DFT results

## SnTe3 (space group P-3m1)
r2SCAN+rVV10 results
density: 6.44 g/cm^3
energy of cohesion: 2.84 eV per atom
total DOS at the Fermi energy: 0.22 per eV per atom

## Mn4Nb3Sb4Zr (space group P-43m), double counting: fixed, bands: r2scan, kelvin: 600
r2SCAN+DMFT at 600 K with a fixed double counting, paramagnetic results
Eg (DMFT, paramagnetic): 0.0 eV
maximum persistent local magnetic moment along one axis in the paramagnetic state (DMFT): 1.19 μB
maximum instantaneous local moment along a single axis (DMFT): 2.15 μB

## CrO3Ti (space group R3c)
r2SCAN+U results
heat of formation: -2.75 eV per atom

## Co5Ni (space group P-3m1)
r2SCAN meta-GGA results
maximum local magnetic moment: 2.10 μB
magnetization: 1.83 T
magnitude of the spin polarization at the Fermi level: 63 %
ferromagnetic stabilization energy relative to the lowest competing magnetic order: 108 meV per magnetic atom

## Ir2O7Sn (space group Immm)
r2SCAN+rVV10 results
remark: the magnetic order is undecided
net magnetic moment μ: 0.20 μB per atom

## SbAsS3 (space group P21/c)
r2SCAN+rVV10 results
vacuum potential step across an isolated monolayer: 0.00 eV

## AgAlO2 (space group P2/m)
r2SCAN meta-GGA results
heat of formation: -1.95 eV per atom

## Ca2Fe3O7 (space group P21)
r2SCAN meta-GGA results
cell volume per atom: 12.8 Å3/atom